Calculated properties

formula; system; functional; remark; result
chlorine-passivated silicon (001) 2×1 surface at −1.5% strain parallel to the surface; "reaction SiH4(g) + Cl* → H* + SiH3Cl(g) (exchange with a surface group; the two bonds swap partners) at a surface Si atom, lateral cell area of 2.29 nm²"; transition-state theory on ωB97M-V//r2SCAN+rVV10; not checked against measurements; "log10 of the rate in s⁻¹ per unoccupied site for gas-phase reactant at 1 Torr crossing the barrier at 400 °C -9.3; log10 of the rate in s⁻¹ per unoccupied site for gas-phase reactant at 1 Torr crossing the barrier at 600 °C -6.4; log10 of the rate in s⁻¹ per unoccupied site for gas-phase reactant at 1 Torr crossing the barrier at 800 °C -4.6; log10 of the rate in s⁻¹ per unoccupied site for gas-phase reactant at 1 Torr crossing the barrier at 1000 °C -3.3"
α-cristobalite SiO2(101) with 4.9 single silanols per nm²; "etch step (*O)2SiF2 + HF(g) → (*O)SiF3 + *OH (HF breaking the Si-O back bond, with a neighbouring group of the surface as the proton's relay; once the site has reacted with 1 HF), 1.63 nm² cell"; transition-state theory on rev-vdW-DF2//r2SCAN+rVV10; r2SCAN+rVV10 missed its lab check on barriers; "base-10 logarithm of the forward rate per unoccupied site in s⁻¹, from the gas at 1 Torr, 25 °C -17.2; base-10 logarithm of the forward rate per unoccupied site in s⁻¹, from the gas at 1 Torr, 250 °C -9.4; base-10 logarithm of the forward rate per unoccupied site in s⁻¹, from the gas at 1 Torr, 600 °C -5.3; common logarithm of the elementary-step rate constant in s⁻¹ at 25 °C, referenced to the adsorbed state -15.1; common logarithm of the elementary-step rate constant in s⁻¹ at 250 °C, referenced to the adsorbed state -3.8; common logarithm of the elementary-step rate constant in s⁻¹ at 600 °C, referenced to the adsorbed state 2.2"